Crystal & Space group & Case & Functional & Remark & Result \\
\hline
low-k organosilicate glass (SiCOH) with a 1:1 CH3:Si ratio (Si$_{22}$C$_{22}$O$_{33}$H$_{66}$ supercell) & - & reaction Si-O + NH3 → Si-NH2 + H-O of one molecule with one Si-O bond, selected typical bond: 1.62 Å, target Si coordination: 3 O and 1 C, leaving O coordination: 2 Si, bond angle at that O: 150°, reported for the transition state & r2SCAN+rVV10 & the glass is a bond-switching model & Bader charge on the attacked Si atom 3.13 e; QTAIM charge of the leaving O atom -1.55 e; net atomic charge of the molecule's N from Bader analysis -1.47 e; Bader charge q(H) of the transferred atom 0.57 e \\
P6_3mc ZnO with a substitutional Ge_Zn concentration of 8.8×10²⁰ cm⁻³ (2.08% of Zn sites) & - & neutral dopants arranged periodically, fixed undoped r2SCAN cell, without spin-orbit interaction & LAK on r2SCAN geometries & not checked against measurements & change in VBM energy due to doping, with the host atom cores as reference -0.020 eV; spectral weight retained by the valence band edge 89 %; Ge-projected weight of the valence-band edge 0.0 %; E$_{C}$(doped) − E$_{C}$(undoped) with the host cores aligned -0.142 eV; spectral weight P$_{Km}$(k) of the conduction band edge state 96 %; germanium character of the conduction band edge 2.8 % \\
gas-phase ion-pair formation e⁻ + GeHMe2Cl → GeMe2Cl⁺ + H⁻ + e⁻ & - & - & B2GP-PLYP-D3(BJ)//ωB97X-D3(BJ) & not checked against measurements & minimum energy thermochemically required for the reaction at 0 K 9.85 eV \\
bare Ru(0001) & - & surface Ru atom (bonded to 9 Ru, and to O and C of the adsorbate; level with the adsorbate-free surface's top heavy atom; one of 2 alike) beside reacted tricarbonyl(1,3-cyclohexadiene)ruthenium (split into C8H8O2Ru (on Ru) and CO (on Ru)), coverage 0.99 per nm² & r2SCAN on r2SCAN+rVV10 geometries & other products may be lower & ground-state q$_{Bader}$(Ru) 0.18 e; Bader charge on Ru in the core-hole state, including the charge of the hole -0.12 e \\
monoclinic P21/c HfO$_{2}$ with 9.38% cation-site Zn doping and 4.69% of O sites vacant for charge compensation & - & zero stress, one Hf$_{29}$Zn$_{3}$O$_{61}$ special quasirandom structure (SQS) & DFT (LDA) & not checked against measurements & energy referenced to the polar Pca21 structure -32.0 meV per formula unit \\
Si(111) slab with every first-layer Si singly terminated by H & - & C atom (in C9H24HfN3; bonded to 2 H, N and C; one of 3 alike) of the adsorbed product of the step Si-H* + Hf(NEtMe)4 → Si-Hf(NEtMe)3* + HNEtMe, areal coverage of 0.87 per square nanometer & r2SCAN+rVV10 & the product may have lower forms & shortest C–H bond length 1.09 angstrom; C-H bond length (max) 1.10 angstrom; d(C–N) 1.45 angstrom; C–C bond length 1.53 angstrom; vertical position with respect to the top non-H surface atom prior to adsorption 4.6 angstrom \\
amorphous WO3 with 4.1 OH per nm² (a model of tungsten's native oxide) & - & HfCl4 adsorbed on a full inhibitor layer of bis(dimethylamino)dimethylsilane (bound by SiMe2(NMe2)2 + 2 H* → SiC4H13N* + C2H7N; 2.0 per nm²), less one molecule per cell,, 1.46 nm² cell & optB88-vdW//r2SCAN+rVV10 & not checked against measurements; one patch of a glass that a learned potential made & E$_{ads}$ of the molecule (negative = bound) -2.02 eV \\
amorphous Al2O3 with 7.2 F per nm² & - & N atom (bonded to 2 C and Si; one of 2 alike) of intact adsorbed SiH(NMe2)3, coverage 0.90 per nm² & HSE06 ΔSCF on r2SCAN+rVV10 geometries & its lab check passed, but had no case like this; one small patch, and a learned potential made the glass; the surface is metastable, as it has a lower form & N 1s binding energy (referenced to the vacuum level of the adsorbate-free surface, calibrated to one measured line) 405.03 eV \\
wurtzite-structure AlN with 2.08% of its cation sites occupied by B & - & zero stress, one Al$_{47}$BN$_{48}$ special quasirandom structure (SQS) & DFT-r2SCAN & the same calculation in HSE06 missed its lab check & calculated bandgap (counting any defect levels) 4.91 eV \\
gas-phase reaction Al(CH3)3 + SiF(OSiH3)3 → Al(CH3)2F + Si(CH3)(OSiH3)3 & - & second reactant: a molecular model of a fluoride; surface modeled: silica & PW6B95-D3(BJ)//ωB97X-D3(BJ) & not checked against measurements & ΔH‡(298 K) relative to separated reactants on the singlet surface 34.8 kJ mol⁻¹ \\
Cp adsorbed on Rh(111) precovered with 4.0 CO per nm² & - & 1.01 nm² of surface per periodic cell & rev-vdW-DF2 & - & Bader net charge Q$_{ads}$ 0.04 e; adsorption-induced work function change -0.83 eV; highest harmonic wavenumber of the adsorbate 3108 cm-1 \\
amorphous InGaZnO$_{4}$ quenched at 3 K/ps & - & Zn atom (bonded to 4 O at 1.89 to 2.19 Å), quenched structure 3, no defects & HSE06 on r2SCAN geometries & such values missed their lab check; a learned potential made the glass & ⁶⁷Zn C_Q 29.7 MHz \\
amorphous indium gallium zinc oxide with an atomic ratio of In:Ga:Zn = 1:2:1 & - & Zn atom (bonded to 5 O at 2.01 to 2.10 Å), quenched structure 3, no defects & DFT-r2SCAN & such values missed their lab check; a learned potential made the glass & ⁶⁷Zn C_Q 17.6 MHz; EFG asymmetry parameter η 0.20 \\
gaseous AgF2⁺ & - & triplet, cation of: silver difluoride & ωB97X-D3(BJ) & a ground state's spin is unsure & E$_{ZPE}$ 0.045 eV \\
gas-phase ligand-exchange reaction ZrF$_{4}$ + Al(CH$_{3}$)$_{2}$Cl → ZrClF$_{3}$ + Al(CH$_{3}$)$_{2}$F & - & - & r2SCAN-D4//ωB97X-D3(BJ) & not checked against measurements & ΔH$_{rxn}$ at 298 K -0.3 kJ mol⁻¹ \\
ZnO (P63mc) with Hf on 2.08% of the Zn sites (8.8×10²⁰ cm⁻³) & - & periodic array of neutral dopants, at the undoped r2SCAN lattice, no spin-orbit coupling & DFT-r2SCAN & not checked against measurements & E$_{F}$ − E$_{CBM}$ of the pure host at equal electron concentration with a homogeneous compensating background charge 1.481 eV \\
nickel monosilicide (NiSi) & Pnma & substrate-free layer, 1.79 nm thick, parallel to the (100) plane, 28 atomic layers, Si termination top and bottom, bulk-truncated d$_{12}$(Si–Ni) = 0.87 Å & PBEsol on rescaled r2SCAN geometries & - & DOS at E$_{F}$ 0.473 states/(eV atom) \\
isolated neutral Ar–Cd atom pair & - & lowest-energy state found, separate α and β spatial orbitals & scalar-relativistic PBE0 & unlike r2SCAN's & difference between the numbers of majority- and minority-spin electrons at 0.4 Å 2 \\
electron ionization of gaseous Fe(NO)$_{2}$ with neutral loss of Fe(NO) to leave NO⁺ and 2 free electrons & - & - & ωB97M-V//ωB97X-D3(BJ) & not checked against measurements; spin-contaminated; a ground state's spin is unsure & minimum energy thermochemically required for the reaction at 0 K 11.73 eV \\
beta-Si3N4 & P63/m & N on Si's site, charge 0, spin 1/2, about C1 symmetry, nucleus: Si with 4 N at 1.71 to 1.79 Å, 2.8 Å from the atom with the most spin & PBEsol on HSE06 geometries & the isotropic part lacks core polarization & isotropic part of the ²⁹Si hyperfine tensor -17.3 MHz; anisotropic ²⁹Si hyperfine constant b (A∥ = a + 2b) -1.62 MHz \\
gas-phase formation of SiHClI$_{2}$ and H$_{2}$ from SiH$_{2}$I$_{2}$ and HCl by protonolysis & - & - & r2SCAN-D4//ωB97X-D3(BJ) & - & ΔH$_{rxn}$ at 298 K -81.5 kJ mol⁻¹ \\
interface model of monoclinic HfO$_{2}$(001) on a-SiO$_{2}$ & - & O atom (bonded to 2 Hf at 2.04 to 2.05 Å and 1 La at 2.29 Å; bonded to the added La; 2.0 Å into the monoclinic HfO2 from the interface) at an O vacancy with 2 La in place of 2 Hf beside it (charge -1; spin moment 1 μB; 0.9 Å into the monoclinic HfO2 from the interface) in a stack & r2SCAN ΔSCF on HSE06 geometries & atoms' shifts narrowly missed their lab check; one small model of the interface; the mean of any spin-split line; includes a wider rearrangement of the stack & O 1s core-level shift (CLS) referenced to the mean binding energy within the m-HfO$_{2}$ in the absence of the defect -0.82 eV \\
alpha-quartz silicon(IV) oxide & - & carbon replacing silicon next to interstitial sodium ($\mathrm{C_{Si}}$–$\mathrm{Na_{i}}$), charge 0, C1 symmetry, local vibrational mode: the 2nd highest of 2, in a phonon gap & RPBE at r2SCAN's lattice & its lab check passed, but had no case like this; may lie within the host's longitudinal optical band & harmonic wavenumber 862 cm-1 \\
suspended 13-cation-layer-thick TiO$_{2}$ membrane cut parallel to the (110) plane of anatase (I41/amd) & - & clean surface & one-shot HSE06 on r2SCAN+rVV10 orbitals and geometries & not checked against measurements; these methods wrongly put other TiO2 phases below rutile & ΔE vs. bulk rutile (P42/mnm) 209.7 meV per cation; bulk energy of the corresponding polymorph with respect to rutile (P42/mnm) -90.5 meV per cation \\
Pca2_1 ZrO$_{2}$:(Y,Ge) with 6.25% Y and 3.12% Ge on the cation sublattice and 1.56% charge-compensating V_O on the O sublattice & - & zero stress, one Zr$_{29}$Y$_{2}$GeO$_{63}$ special quasirandom structure (SQS) & DFT-r2SCAN & not checked against measurements & K$_{VRH}$ 195 GPa; shear modulus (Voigt–Reuss–Hill average) 89 GPa \\
a 6-atom Al cluster on bare GaAs(110) & - & lowest heaped or upright form & r2SCAN+rVV10 & - & closest Al···Al contact within the cluster 2.57 angstrom; distance to the nearest surface As atom 2.49 angstrom; net atomic charge summed over the cluster, Bader method 3.85 e; Hirshfeld net spin population N↑ − N↓ of the cluster 0.0 Bohr magnetons; adhesion energy of the cluster to the support, without cluster relaxation energy (positive = attractive) 7.12 eV \\
bixbyite In2O3 & Ia-3 & Y on In's site, charge +1, spin 1/2, on the In site with 6 O at a mean 2.19 Å, about C2 symmetry, nucleus: In with 6 O at 2.12 to 2.26 Å, 2.26 Å from the atom with the most spin, mean of 2 alike & DFT-HSE06 & - & NQCC of ¹¹⁵In 167 MHz; EFG asymmetry parameter η 0.47; Voronoi atomic spin population ρ -0.004 electrons; integrated s spin density inside the atomic PAW sphere -0.002 electrons; p-orbital spin population in the atom's PAW sphere -0.003 electrons \\
reaction Ti(N(CH3)2)4(g) + 2 SiH4(g) → TiSi2(s) + 4 CH3NCH2(g) + 6 H2(g) & - & - & ωB97M-V with measured sublimation enthalpies and rev-vdW-DF2's formation energy of the solid & this method missed its lab check & ΔH$_{rxn}$(298 K) 3.35 eV \\
Co at the Σ9 (114)[1$\bar{1}$0] symmetric tilt grain boundary in bcc W & - & replacing W, 1.17 solute atoms per nm² & r2SCAN + Landauer transport & this method missed its lab check on pure metals' clean boundaries; the functionals differ widely on the added resistance; what a magnetic solute adds depends strongly on the functional; the functionals differ on the solute's moment; may not be converged & specific resistance, ↑ spin channel only 2.74 fΩ m²; specific resistance of the spin-down channel 2.60 fΩ m² \\
complex of one oxygen vacancy and 2 hydrogen atoms near the a-Al$_{2}$O$_{3}$/a-InGaZn$_{4}$O$_{7}$ interface & - & distance from interface 2 into the amorphous Al$_{2}$O$_{3}$: 0.4 Å & DFT-HSE06 & one site in one model; a nearby site is lower; a lower state of another sort isn't counted; includes a wider rearrangement of the stack; an unsure charge correction; a lower structure may be missing; the passivant doesn't stay bonded at the defect; not checked against measurements & dissociation energy into 2 separate interstitial H atoms 4.5 Å into amorphous Al$_{2}$O$_{3}$ (positive if bound), Fermi level at the valence band maximum of amorphous InGaZn$_{4}$O$_{7}$ -1.58 eV; E$_{bind}$ (>0 if bound) with respect to 2 separate H_i at 4.5 Å inside a-Al$_{2}$O$_{3}$, E$_{F}$ at the a-InGaZn$_{4}$O$_{7}$ mid-gap -1.58 eV; energy gained by binding 2 separate interstitial H atoms from 4.5 Å into a-Al$_{2}$O$_{3}$ (positive if bound), E$_{F}$ at the bottom of the a-InGaZn$_{4}$O$_{7}$ conduction band -1.58 eV \\
V_O in TiN(001)/a-ZrO$_{2}$/TiN(001) with 5.2 additional O/nm² & - & mixed Ti/Zr site (1 Ti, 2 Zr), 2.0 Å from the electrode's outermost plane at interface 2, 8.6×10¹³ cm⁻² & DFT-PBEsol & one site in one model; the defect moves or rebonds away from this site; includes another atom's leaving its site & number of electrons the electrode gains from the defect, from Bader analysis 0.96 \\
step in which adsorbed CH$_{3}$CCCCH and adsorbed O react to give adsorbed CH$_{2}$CCCCH and adsorbed OH on Mo(110) & - & - & harmonic transition-state theory on RPBE//rev-vdW-DF2 & - & lg(k$_{f}$/s⁻¹) at 200 °C, site-normalised, unit coverages -4.0; lg(k$_{f}$/s⁻¹) at 300 °C, site-normalised, unit coverages -1.1; lg(k$_{f}$/s⁻¹) at 400 °C, site-normalised, unit coverages 1.0; log10 of the reverse rate constant in s⁻¹ at 300 °C, per site at unit coverages 9.7 \\